RbAgBiF5 (C2/c) was studied in DFT-HSE06, where its calculated minimum direct energy gap equals 4.75 eV, its calculated Eg (with SOC) equals 4.09 eV and its calculated Eg^dir (with SOC) equals 4.21 eV. Pd₅Pt₆Bi intermetallic (Immm, #71) was studied in DFT-r2SCAN, where its Bi 6p orbital occupancy per atom equals 2.9 and its Bi 6p-band center vs. EF (occupied states) equals -5.08 eV. Within r2SCAN+rVV10, AcBrCl₂ (Pm, #6) is found to have an effective mass of electrons at an angle of 6° to the crystallographic a axis of 0.75 m_e, an electron mass 6° off the ab-plane normal of 0.76 m_e and an effective electron mass in the b direction of 0.95 m_e. copper magnesium niobium oxide (CuMg₂Nb₂O₈) (C2/c, #15) was studied in r2SCAN shifted to the HSE06 gap, where its real part of the refractive index for E ∥ b at 589 nm equals 2.01, its n(589 nm) at 30° from the a axis equals 2.04 and its refractive index n for 589 nm light polarised at 31° to the c axis equals 2.12.